Simulation summary

With PBEsol on rescaled r2SCAN geometries, we obtain for the N–vacancy complex in cubic Pt (space group Fm-3m) (nitrogen uptake from NH3 with H2 evolution, at a site bordered by 4 Pt, counting the cost of creating the vacancy) (remark: not checked against measurements; run without spin, though r2SCAN would give the crystal moments; a site further from the vacancy may bind it more) a solution energy without ZPE correction of 3.94 eV and a solution energy E_sol with r²SCAN ZPE of 3.55 eV.
With RPBE + transition-state theory with r2SCAN vibrations, we obtain for Sc–Al vacancy pair in cubic ScAl (space group Pm-3m) (remark: the same calculation in r2SCAN missed its lab check on diffusion in compounds) a log10 of the defect diffusion coefficient in cm²/s at 300 °C of -11.5.
With HSE06 on r2SCAN geometries, we obtain for 4H-SiC (P63mc) with Ge on 6.25% of the C sites (3.0×10²¹ cm⁻³) (periodic array of neutral dopants, site beside 4 Si (hexagonal), at the undoped r2SCAN lattice, site symmetry 3m, no spin-orbit coupling) (remark: not checked against measurements; another form is close in energy, and other methods may prefer it; the valence band edge is ill-defined) a calculated mean energy of the lowest impurity band in the gap (above the valence band edge) of 0.15 eV, a calculated bottom of the lowest impurity band in the gap (above the valence band edge) of -0.22 eV, a calculated top of the lowest impurity band in the gap (above the valence band edge) of 1.57 eV, a filling of the lowest impurity band in the gap of 100 %, a share on Ge of the lowest impurity band in the gap of 30 % and a share on Ge's neighbors of the lowest impurity band in the gap of 22 %.
With HSE06 on r2SCAN geometries, we obtain for the I2 stacking fault on (0001) in AlN (space group P63mc) (under 2% tensile biaxial strain in the plane) (remark: not checked against measurements) a planar fault energy of 306 mJ/m².